Relaxed structures from a DFT study of AlH3(N(CH3)3) adsorbed on Al/Co-terminated CoAl(110) precovered with 14.3 Al per nm²

They can include metastable forms and reference structures, such as a clean host or a free molecule. Learned potentials proposed many of the starting structures, and made any amorphous part.

A slab (Al46C3Co32H12N), relaxed in rev-vdW-DF2 with the first 32 atoms held:
94
Lattice="9.8332 0 0 -3.2777 9.2708 0 0 0 27.5" pbc="T T F"
Al 0 0 6
Co 2.458 0 6
Al 4.917 0 6
Co 7.375 0 6
Co -0.819 2.318 6
Al 1.639 2.318 6
Co 4.097 2.318 6
Al 6.555 2.318 6
Al -1.639 4.635 6
Co 0.819 4.635 6
Al 3.278 4.635 6
Co 5.736 4.635 6
Co -2.458 6.953 6
Al 0 6.953 6
Co 2.458 6.953 6
Al 4.917 6.953 6
Co 0.819 1.159 8.007
Al 3.278 1.159 8.007
Co 5.736 1.159 8.007
Al 8.194 1.159 8.007
Al 0 3.477 8.007
Co 2.458 3.477 8.007
Al 4.917 3.477 8.007
Co 7.375 3.477 8.007
Co -0.819 5.794 8.007
Al 1.639 5.794 8.007
Co 4.097 5.794 8.007
Al 6.555 5.794 8.007
Al -1.639 8.112 8.007
Co 0.819 8.112 8.007
Al 3.278 8.112 8.007
Co 5.736 8.112 8.007
Al 0.01 0 10.029
Co -0.812 2.312 9.991
Al 1.64 2.31 10.024
Co 4.099 2.321 10.004
Al 6.557 2.32 9.987
Al -1.64 4.641 9.997
Co 0.821 4.637 10.008
Al 3.275 4.642 10.019
Co 5.729 4.641 9.996
Al -0.002 6.957 10.032
Co 2.453 6.954 10.023
Al 4.914 6.954 10.022
Co 7.369 6.952 10.01
Co -0.819 9.269 10.022
Al 1.634 9.261 10.022
Co 4.103 9.267 10.002
Al 3.307 1.192 12.026
Co 5.764 1.171 11.987
Al 8.22 1.166 11.999
Al -0.018 3.465 11.995
Co 2.445 3.491 12.036
Al 4.915 3.495 12.022
Co 7.368 3.481 11.967
Co -0.845 5.772 12.04
Al 6.539 5.78 12.04
Al -1.664 8.079 12.038
Al 3.286 8.126 12.041
Co 0.87 1.137 12.108
Al 1.608 5.795 12.055
Co 4.079 5.813 12.056
Co 0.796 8.123 12.107
Co 5.734 8.111 12.065
Al 6.613 2.293 13.925
Al 5.087 0.081 14.017
Al -1.61 4.577 14.022
Al 3.277 4.61 14.028
Al 9.612 0.065 14.106
Al 1.454 2.54 14.08
Al -0.122 6.817 14.092
Al 5 6.959 14.081
Al 2.435 0.046 14.501
Al 2.406 6.959 14.77
Al 3.975 2.289 15.109
Al 5.808 4.662 15.177
Al 8.908 2.328 15.332
Al 6.361 2.269 16.515
H 4.535 2.233 16.736
H 8.156 2.458 16.923
H 6.106 3.95 16.884
H 4.022 8.613 16.89
H 1.609 8.881 17.234
H 8.441 0.396 17.77
C 4.201 9.145 17.836
N 6.386 0.861 18.067
C 5.104 0.116 18.187
H 4.289 0.813 18.414
H 4.225 8.42 18.668
H 1.914 8.637 18.991
H 7.604 2.133 19.241
C 6.646 1.603 19.325
H 5.842 2.332 19.493
H 6.687 0.902 20.176

A slab (Al46C3Co32H12N), relaxed in rev-vdW-DF2 with the first 32 atoms held:
94
Lattice="9.8332 0 0 -3.2777 9.2708 0 0 0 27.5" pbc="T T F"
Al 0 0 6
Co 2.458 0 6
Al 4.917 0 6
Co 7.375 0 6
Co -0.819 2.318 6
Al 1.639 2.318 6
Co 4.097 2.318 6
Al 6.555 2.318 6
Al -1.639 4.635 6
Co 0.819 4.635 6
Al 3.278 4.635 6
Co 5.736 4.635 6
Co -2.458 6.953 6
Al 0 6.953 6
Co 2.458 6.953 6
Al 4.917 6.953 6
Co 0.819 1.159 8.007
Al 3.278 1.159 8.007
Co 5.736 1.159 8.007
Al 8.194 1.159 8.007
Al 0 3.477 8.007
Co 2.458 3.477 8.007
Al 4.917 3.477 8.007
Co 7.375 3.477 8.007
Co -0.819 5.794 8.007
Al 1.639 5.794 8.007
Co 4.097 5.794 8.007
Al 6.555 5.794 8.007
Al -1.639 8.112 8.007
Co 0.819 8.112 8.007
Al 3.278 8.112 8.007
Co 5.736 8.112 8.007
Al 0.009 0 10.012
Al 1.638 2.31 10.005
Co 4.1 2.317 10.006
Al 6.555 2.326 10.006
Co 9.01 2.32 9.989
Co 0.818 4.638 10
Al 3.281 4.642 10.023
Co 5.73 4.638 10.016
Al 8.184 4.638 10.015
Al 4.916 6.948 10.03
Co -2.459 6.953 10.009
Al 0 6.956 10.024
Co 2.461 6.952 10.022
Co -0.817 9.269 10.014
Al 1.638 9.263 10.019
Co 4.102 9.266 9.998
Al 3.295 1.175 12.03
Co 5.768 1.153 12.002
Al 8.216 1.173 11.978
Al -0.023 3.465 11.98
Co 2.423 3.475 12.003
Al 4.893 3.456 12.038
Co -0.823 5.782 12.041
Al 1.623 5.793 12.037
Al 6.567 5.815 12.044
Al -1.649 8.095 12.043
Al 3.297 8.112 12.039
Co 5.748 8.133 12.042
Co 0.855 1.143 12.053
Co 7.335 3.494 12.059
Co 4.104 5.782 12.104
Co 0.808 8.119 12.078
Al 5.046 0.037 14.008
Al 6.703 2.151 14.019
Al 1.482 2.463 14.037
Al 3.125 4.557 14.031
Al 9.647 0.126 14.07
Al -1.475 4.572 14.057
Al -0.068 6.849 14.077
Al 5.011 7.086 14.08
Al 2.443 0.027 14.615
Al 5.741 4.626 14.561
Al 2.475 6.937 14.788
Al 4.076 2.313 15.134
Al 8.994 2.352 15.392
H 4.585 2.295 16.74
Al 6.482 2.445 16.702
H 3.991 8.689 16.674
H 8.411 2.39 16.977
H 1.62 9.027 17.232
H 8.518 0.253 17.638
H 6.37 3.765 17.608
C 4.239 9.08 17.672
N 6.52 0.843 18.064
C 5.196 0.179 18.202
H 4.223 8.252 18.401
H 4.445 0.911 18.52
H 1.991 8.64 18.948
H 7.886 1.913 19.277
C 6.911 1.418 19.376
H 6.166 2.159 19.687
H 6.978 0.615 20.129

A slab (Al46C3Co32H12N), relaxed in rev-vdW-DF2 with the first 32 atoms held:
94
Lattice="9.8332 0 0 -3.2777 9.2708 0 0 0 27.5" pbc="T T F"
Al 0 0 6
Co 2.458 0 6
Al 4.917 0 6
Co 7.375 0 6
Co -0.819 2.318 6
Al 1.639 2.318 6
Co 4.097 2.318 6
Al 6.555 2.318 6
Al -1.639 4.635 6
Co 0.819 4.635 6
Al 3.278 4.635 6
Co 5.736 4.635 6
Co -2.458 6.953 6
Al 0 6.953 6
Co 2.458 6.953 6
Al 4.917 6.953 6
Co 0.819 1.159 8.007
Al 3.278 1.159 8.007
Co 5.736 1.159 8.007
Al 8.194 1.159 8.007
Al 0 3.477 8.007
Co 2.458 3.477 8.007
Al 4.917 3.477 8.007
Co 7.375 3.477 8.007
Co -0.819 5.794 8.007
Al 1.639 5.794 8.007
Co 4.097 5.794 8.007
Al 6.555 5.794 8.007
Al -1.639 8.112 8.007
Co 0.819 8.112 8.007
Al 3.278 8.112 8.007
Co 5.736 8.112 8.007
Al 0.004 0 10.032
Co 2.456 0 10.023
Co 7.376 0.002 10.008
Co -0.817 2.313 10.024
Al 1.631 2.31 10.022
Co 4.1 2.321 10.004
Al 6.562 2.318 10.019
Al -1.637 4.633 10.022
Co 0.814 4.64 10.002
Al 3.279 4.638 9.987
Co 5.743 4.631 9.996
Co 7.375 6.947 10.01
Al -0.003 6.962 10.029
Co 2.45 6.958 9.991
Al 4.922 6.954 9.997
Al 1.631 9.269 10.024
Al 3.299 1.198 12.026
Co 5.754 1.151 12.037
Al 0.011 3.489 12.041
Co 2.461 3.508 11.987
Al 4.934 3.482 12.022
Al 1.637 5.821 11.999
Co 4.103 5.789 11.967
Al 6.547 5.775 12.04
Al -1.662 8.077 12.038
Al 3.273 8.092 11.995
Co 5.723 8.081 12.04
Co 0.838 1.141 12.108
Al 8.205 1.13 12.055
Co 7.399 3.466 12.056
Co -0.82 5.792 12.065
Co 0.782 8.153 12.108
Al 3.235 4.683 13.925
Al 6.531 2.31 14.028
Al 1.66 2.505 14.018
Al 4.851 6.961 14.022
Al -1.661 4.716 14.081
Al 0.135 6.765 14.106
Al 6.468 9.109 14.092
Al 1.911 9.172 14.08
Al -0.767 9.263 14.499
Al -0.796 2.269 14.767
Al 4.11 2.194 15.11
Al 5.736 4.713 15.176
Al 2.503 6.859 15.333
Al 3.295 4.438 16.515
H 3.865 2.701 16.737
H 0.228 4.348 16.888
H 4.967 4.754 16.885
H 2.88 6.194 16.923
H 1.278 2.163 17.244
C 0.668 4.698 17.834
H 0.839 5.779 17.766
N 1.961 3.996 18.068
C 1.685 2.54 18.194
H 2.615 2.005 18.417
H -0.025 4.481 18.665
H 0.953 2.375 19.001
H 2.76 5.569 19.238
C 2.574 4.491 19.326
H 3.526 3.97 19.497
H 1.897 4.301 20.176

A slab (Al46C3Co32H12N), relaxed in rev-vdW-DF2 with the first 32 atoms held:
94
Lattice="9.8332 0 0 -3.2777 9.2708 0 0 0 27.5" pbc="T T F"
Al 0 0 6
Co 2.458 0 6
Al 4.917 0 6
Co 7.375 0 6
Co -0.819 2.318 6
Al 1.639 2.318 6
Co 4.097 2.318 6
Al 6.555 2.318 6
Al -1.639 4.635 6
Co 0.819 4.635 6
Al 3.278 4.635 6
Co 5.736 4.635 6
Co -2.458 6.953 6
Al 0 6.953 6
Co 2.458 6.953 6
Al 4.917 6.953 6
Co 0.819 1.159 8.007
Al 3.278 1.159 8.007
Co 5.736 1.159 8.007
Al 8.194 1.159 8.007
Al 0 3.477 8.007
Co 2.458 3.477 8.007
Al 4.917 3.477 8.007
Co 7.375 3.477 8.007
Co -0.819 5.794 8.007
Al 1.639 5.794 8.007
Co 4.097 5.794 8.007
Al 6.555 5.794 8.007
Al -1.639 8.112 8.007
Co 0.819 8.112 8.007
Al 3.278 8.112 8.007
Co 5.736 8.112 8.007
Co -0.812 2.314 9.991
Al 1.639 2.31 10.008
Co 4.097 2.322 10.002
Al 6.557 2.323 10.004
Co 0.814 4.642 9.999
Al 3.278 4.646 10.017
Co 5.734 4.636 10.013
Al 8.187 4.636 10.01
Al 4.914 6.949 10.023
Co 7.373 6.95 10.008
Al -0.001 6.959 10.033
Co 2.451 6.956 10.023
Al -3.268 9.268 10.018
Co -0.814 9.269 10.017
Al 1.636 9.265 10.025
Co 4.098 9.266 10
Al 3.315 1.198 12.021
Co 5.778 1.161 12.006
Al 8.218 1.169 11.977
Al -0.019 3.463 11.979
Co 2.428 3.495 11.996
Al 4.904 3.465 12.036
Co 7.348 3.489 12.04
Co -0.833 5.77 12.046
Al 1.616 5.802 12.045
Al 6.56 5.804 12.049
Al -1.662 8.076 12.028
Al 3.284 8.11 12.037
Co 5.73 8.119 12.043
Co 0.87 1.131 12.08
Co 4.106 5.788 12.072
Co 0.796 8.136 12.124
Al 6.706 2.192 14.032
Al 1.49 2.501 14.016
Al 3.151 4.608 14.011
Al 5.104 0.066 14.051
Al 9.644 0.06 14.06
Al -1.471 4.513 14.065
Al -0.092 6.806 14.097
Al 4.947 7.053 14.079
Al 2.465 0.03 14.411
Al 5.742 4.614 14.659
Al 2.413 6.947 14.894
Al 4.095 2.303 15.125
Al -0.794 2.306 15.391
H 3.573 2.358 16.734
Al 1.693 2.502 16.715
H -2.195 8.574 16.932
H -0.237 2.333 16.982
H 0.116 9.141 17.412
H 1.732 3.829 17.608
H 9.59 0.201 17.72
C -2.506 9.079 17.856
N 1.707 0.927 18.156
C 3.063 0.347 18.346
H 3.773 1.139 18.613
H -2.493 8.358 18.691
H -0.248 8.86 19.148
H 0.275 1.997 19.292
C 1.278 1.571 19.425
H 1.975 2.378 19.681
H 1.257 0.821 20.234

A slab (Al45Co32), relaxed in rev-vdW-DF2 with the first 32 atoms held:
77
Lattice="9.8332 0 0 -3.2777 9.2708 0 0 0 27.5" pbc="T T F"
Al 0 0 6
Co 2.458 0 6
Al 4.917 0 6
Co 7.375 0 6
Co -0.819 2.318 6
Al 1.639 2.318 6
Co 4.097 2.318 6
Al 6.555 2.318 6
Al -1.639 4.635 6
Co 0.819 4.635 6
Al 3.278 4.635 6
Co 5.736 4.635 6
Co -2.458 6.953 6
Al 0 6.953 6
Co 2.458 6.953 6
Al 4.917 6.953 6
Co 0.819 1.159 8.007
Al 3.278 1.159 8.007
Co 5.736 1.159 8.007
Al 8.194 1.159 8.007
Al 0 3.477 8.007
Co 2.458 3.477 8.007
Al 4.917 3.477 8.007
Co 7.375 3.477 8.007
Co -0.819 5.794 8.007
Al 1.639 5.794 8.007
Co 4.097 5.794 8.007
Al 6.555 5.794 8.007
Al -1.639 8.112 8.007
Co 0.819 8.112 8.007
Al 3.278 8.112 8.007
Co 5.736 8.112 8.007
Al 0.005 0.001 10.018
Co 2.458 -0.001 10.014
Co -0.819 2.317 10.007
Al 1.636 2.314 10.017
Co 4.097 2.317 10.008
Al 6.558 2.322 10.015
Co 0.816 4.638 10.002
Al 3.28 4.639 10.014
Co 5.736 4.636 10.009
Al 8.19 4.635 10.015
Al 4.918 6.949 10.015
Co -2.458 6.954 10.009
Al -0.002 6.958 10.017
Co 2.457 6.953 10.008
Al 1.636 9.267 10.016
Co 4.1 9.268 10.002
Al 3.285 1.168 12.024
Co 5.751 1.151 12.019
Al 8.209 1.155 12.014
Al -0.013 3.479 12.012
Co 2.449 3.488 12.019
Al 4.914 3.471 12.024
Co -0.822 5.793 12.04
Al 1.629 5.806 12.014
Al 6.564 5.806 12.037
Al -1.65 8.097 12.039
Al 3.285 8.1 12.013
Co 5.735 8.109 12.039
Co 0.834 1.145 12.07
Co 7.363 3.491 12.058
Co 4.114 5.787 12.054
Co 0.803 8.12 12.065
Al 6.659 2.166 14.02
Al 1.54 2.486 14.023
Al 3.106 4.686 14.019
Al 1.822 9.232 14.021
Al -1.538 4.658 14.063
Al -0.006 6.849 14.065
Al 4.906 7.048 14.06
Al 6.453 9.228 14.067
Al 2.473 0.032 14.597
Al 5.725 4.613 14.623
Al 4.099 2.321 14.727
Al -0.812 2.303 15.041
Al 2.445 6.958 15.043
